{"compound": "ferroselite (iron diselenide)", "method": "PBEsol", "formation energy per atom [eV/atom]": -0.46, "measured": "formation enthalpy -108.7 kJ/mol, or -0.37553 eV/atom (298 K)"}
{"compound": "antimony selenide iodide (SbSeI)", "space_group": "Pnma", "method": "r2SCAN", "formation energy per atom [eV/atom]": -0.36, "measured": "formation enthalpy -22.3 kcal/mol (vapour pressure measurement)"}
{"compound": "InF3", "space_group": "R-3c", "method": "vdW-DF3-opt2", "formation energy per atom [eV/atom]": -2.60, "measured": "formation enthalpy -1189 kJ/mol"}
{"compound": "3R-zirconium(II) chloride", "method": "BEEF-vdW", "formation energy per atom [eV/atom]": -1.76, "measured": "ZrCl2 (phase not stated): formation enthalpy -502 kJ/mol (298.15 K)"}
{"compound": "CaCu5-type lanthanum pentanickel", "method": "r2SCAN", "formation energy per atom [eV/atom]": -0.23, "measured": "formation enthalpy -158.9 kJ/mol, or -0.2745 eV/atom (298 K)"}
{"compound": "potassium wolframate (K2WO4)", "space_group": "C2/m", "method": "LDA", "formation energy per atom [eV/atom]": -2.42, "measured": "formation enthalpy -1510.3 kJ/mol"}
{"compound": "Bi4Pd3Ce3", "space_group": "I-43d", "method": "vdW-DF3-opt2", "formation energy per atom [eV/atom]": -0.79}
{"compound": "orthorhombic ZnSb", "space_group": "Pbca", "method": "r²SCAN-L", "formation energy per atom [eV/atom]": -0.07, "measured": "formation enthalpy -3.6 kcal/mol (298 K)"}
{"compound": "ZnTm", "space_group": "Pm-3m", "method": "PBE+D3", "formation energy per atom [eV/atom]": -0.35}
{"compound": "chalcopyrite CdGeP2", "space_group": "I-42d", "method": "PBE0", "formation energy per atom [eV/atom]": -0.17, "measured": "formation enthalpy -97.2 kJ/mol"}
{"compound": "rhenium(III) chloride (ReCl3)", "space_group": "R-3m", "method": "vdW-DF-cx", "formation energy per atom [eV/atom]": -0.82, "measured": "formation enthalpy -264 kJ/mol (298 K)"}
{"compound": "monoclinic trisodium hexafluoroaluminate", "method": "HSE06", "formation energy per atom [eV/atom]": -3.26, "measured": "formation enthalpy -3297 kJ/mol (cryolite, monoclinic, 298 K)"}
{"compound": "spinel mercury thiochromite", "method": "revTPSS", "formation energy per atom [eV/atom]": -0.60}
{"compound": "Ba2B6O13H4", "space_group": "P21", "method": "optB88-vdW", "formation energy per atom [eV/atom]": -2.44}
{"compound": "HgCs2Se2", "space_group": "Pbam", "method": "optB86b-vdW", "formation energy per atom [eV/atom]": -0.92}
{"compound": "rhombohedral BFO", "space_group": "R3c", "method": "HSE06", "formation energy per atom [eV/atom]": -1.42}
{"compound": "B4 zinc(II) oxide", "method": "LAK", "formation energy per atom [eV/atom]": -1.75, "measured": "formation enthalpy -350.5 kJ/mol (wurtzite, 298.15 K)"}
{"compound": "Ruddlesden–Popper Ti2Sr3O7", "space_group": "I4/mmm", "method": "PBE", "formation energy per atom [eV/atom]": -3.09}
{"compound": "SrTa2O6", "space_group": "Pnma", "method": "vdW-DF2", "formation energy per atom [eV/atom]": -3.40}
{"compound": "rock-salt vanadium mononitride", "space_group": "Fm-3m", "method": "HSEsol", "formation energy per atom [eV/atom]": -1.40, "measured": "formation enthalpy -217.1 kJ/mol (298.15 K)"}
{"compound": "antimony arsenide (SbAs)", "space_group": "R3m", "method": "PBEsol", "formation energy per atom [eV/atom]": -0.01}
{"compound": "thallium vanadium sulfide (Tl3VS4)", "space_group": "I-43m", "method": "revTPSS", "formation energy per atom [eV/atom]": -0.58}
{"compound": "D024 Ni3Ti", "system": "with r2SCAN cell and atomic positions", "method": "RPA", "remark": "from hcp Ti", "formation energy per atom [eV/atom]": -0.43, "measured": "formation enthalpy -140.16 kJ/mol (298 K)"}
{"compound": "rhodochrosite (MnCO3)", "space_group": "R-3c", "method": "BEEF-vdW", "formation energy per atom [eV/atom]": -1.52, "measured": "formation enthalpy -888.6 kJ/mol (rhodochrosite, 298.15 K)"}